monoclinic ordered CdSn0.5Ge0.5P2 in C2, no. 5 by PBEsol → lattice parameter along the a axis 8.207 Å, lattice parameter b 11.21 Å, unit cell dimension c 5.805 Å, ρ 4.749 g cm⁻³, mean distance to the closest neighbouring atom 2.413 Å
SnSiTe3 in P-31m, +0.75% biaxial strain in the (0001) plane by r2SCAN+rVV10 → lattice parameter along the a axis 7.168 Å, unit cell dimension c 7.159 Å, ρ 5.522 g cm⁻³, mean distance to the closest neighbouring atom 2.595 Å, shortest center-to-vertex distance in the Si coordination polyhedron 2.324 Å, distance from silicon to the furthest atom in its first coordination sphere 2.519 Å
orthorhombic CoPtNi3Al3 in Amm2, no. 38, biaxial ε∥ = +0.5%, (010) plane by r²SCAN → lattice parameter along the a axis 2.798 Å, lattice parameter b 8.200 Å, unit cell dimension c 8.399 Å, ρ 8.805 g cm⁻³, mean distance to the closest neighbouring atom 2.461 Å, shortest center-to-vertex distance in the Al coordination polyhedron 2.418 Å
monoclinic PtS2F2 in C2/m, no. 12, under 4.5 GPa by r2SCAN+rVV10 (remark: doubtful: two programs disagree under rev-vdW-DF2) → lattice parameter along the a axis 6.669 Å